Ga3Hg3Te2SeI3 [P31m] was studied in TASK, where its m_h* (harmonic average over directions) equals 0.444 m_0.
Within r2SCAN, AgAuRb2Te2 [C2/m] is found to have a m_h* (harmonic average over directions) of 0.836 m_0.
Within PBEsol+U, HfZnMgO4 [Cm] is found to have a m_h* (harmonic average over directions) of 1.070 m_0.
In2Au2SeS3 [Cm] was studied in LDA (remark: doubtful), where its m_h* (harmonic average over directions) equals 0.763 m_0.
Within PBEsol, HgCd3S3Te [R3m] (remark: doubtful: the gap is so narrow that the bands may be inverted) is found to have a m_h* (harmonic average over directions) of 0.119 m_0.
Sn2CdBeP4 [I-4] was studied in LDA, where its m_h* (harmonic average over directions) equals 0.175 m_0.
Within r2SCAN, ZnCuAgGeSe4 [I-4] is found to have a m_h* (harmonic average over directions) of 0.205 m_0.
Ag2LiSO4F [P-42m] was studied in MS-B86bl, where its m_h* (harmonic average over directions) equals 1.329 m_0.
Within PBEsol, Cs2KCl3 [P-3m1] (remark: doubtful) is found to have a m_h* (harmonic average over directions) of 1.727 m_0.
CaCu2SiS4 [I-42m] was studied in mBJ, where its m_h* (harmonic average over directions) equals 1.183 m_0.
Y2TeH4 [R-3m] was studied in HSE06 (remark: doubtful), where its m_h* (harmonic average over directions) equals 0.155 m_0.
TiYBr2Cl4 [P1] was studied in BEEF-vdW (remark: doubtful), where its m_h* (harmonic average over directions) equals 7.585 m_0.
Within LDA, AlAgSTe [I212121] is found to have a m_h* (harmonic average over directions) of 0.417 m_0.
Within vdW-DF-cx, Sn2Ge2SSe3 [R3m] (remark: doubtful: the gap is so narrow that the bands may be inverted) is found to have a m_h* (harmonic average over directions) of 0.345 m_0.
CsRbSe2 [Pmc21] was studied in MGGAC, where its m_h* (harmonic average over directions) equals 1.002 m_0.
SnPb2Br6 [R-3m] was studied in mTASK, where its m_h* (harmonic average over directions) equals 2.481 m_0.